TM gives aluminum chloride (AlCl3) [P21/c] (at p = 8 GPa) a hole mass (harmonic mean over directions) of 1.290 m_e.
DFT-r2SCAN gives chalcopyrite-type CuPN2 (-1.6% [001] uniaxial strain) a hole mass (harmonic mean over directions) of 2.119 m_e, a median energy of the optical transitions of 8.482 eV, an energy relative to the unstrained cell of 1.682 meV/atom and a uniaxial stress, positive in tension of -3.388 GPa.
r2SCAN+D3(BJ) gives CS2 [P42/mnm] (+0.75% biaxial strain in the (001) plane) (remark: doubtful) a hole mass (harmonic mean over directions) of 1.317 m_e.
DFT (LDA) predicts that C9H6AuClN3PS3 [P-1] (at p = 6 GPa) has a hole mass (harmonic mean over directions) of 1.403 m_e.